{"formula": "TiNbCd8", "sg": "P4/m, tetragonal", "case": "same cell size and shape as TiNbAu8", "xc": "PBEsol", "electronic DOS in a window of about ±0.2 eV centered on the Fermi energy [states/eV per atom]": 0.924, "spin polarisation in the vicinity of the Fermi level [%]": 26.77, "largest local magnetic moment (spin contribution) [Bohr magnetons]": 0.553}
{"formula": "ordered PbS0.25Se0.5Te0.25", "sg": "F222, orthorhombic", "xc": "HSE06", "median energy of optical transitions [eV]": 2.898}
{"formula": "Sn6Ge7Pb3", "sg": "Pm, monoclinic", "case": "at 2 gigapascals", "xc": "HSE06", "electronic DOS in a window of about ±0.4 eV centered on the Fermi energy [states/eV per atom]": 0.116}
{"formula": "MnFe4Co2Ni", "sg": "I4/mmm", "xc": "rVV10", "lowest Γ-point phonon frequency excluding acoustic modes (imaginary reported as negative) [cm⁻¹]": 106.2}
{"formula": "ordered In0.125Ga0.625Al0.25As", "sg": "C2, monoclinic", "xc": "PBEsol", "calculated minimum direct band gap [eV]": 0.571}
{"formula": "CuZnHgBSe4", "sg": "I-4, tetragonal", "case": "+1% strain along [100], no Poisson relaxation", "xc": "HSE06", "calculated VBM–CBM gap [eV]": 1.25}
{"formula": "LiBSe2", "sg": "I-42d, tetragonal", "xc": "PBEsol+D3(BJ)", "calculated VBM–CBM gap [eV]": 1.65}
{"formula": "cobalt sesquiselenide", "sg": "P21/m, monoclinic", "case": "+1% strain along [001], no Poisson relaxation", "xc": "r²SCAN", "mean distance to the closest neighbouring atom [Å]": 2.351, "distance from cobalt to the closest atom in its first coordination shell [Å]": 2.328, "d_max from Co to its first coordination shell [Å]": 2.812}
{"formula": "C3H12GaN", "sg": "R3m, rhombohedral", "xc": "rVV10", "remark": "without LO-TO splitting", "highest Γ-point phonon frequency [cm⁻¹]": 3046}
{"formula": "Al3Mo2Cu", "sg": "P4/mmm", "case": "-2% biaxial strain in the (001) plane", "xc": "PET-OMAD-S (machine-learned potential)", "strain energy [meV atom⁻¹]": 7.989, "mean in-plane normal stress in the tension-positive convention [GPa]": -4.182}
{"formula": "Nb6Fe7", "sg": "R-3m, rhombohedral", "case": "at 2 gigapascals", "xc": "PBEsol", "relative volume change [%]": -0.961}
{"formula": "Pt2Ni3Pb4", "sg": "P3m1, trigonal", "case": "at 9 gigapascals", "xc": "HSE06", "calculated VBM–CBM gap [eV]": 0.00}